Computed values

| Crystal | Space group | Method | Remark | Energy of mixing from PbTiO3 and PbZrO3 in the P4mm structure [meV/atom] |
|---|---|---|---|---|
| Pb₂ZrTiO₆ | #107 | SevenNet-0 (machine-learned potential) | doubtful: the cell and its end members may not have kept one structure | 12.15 |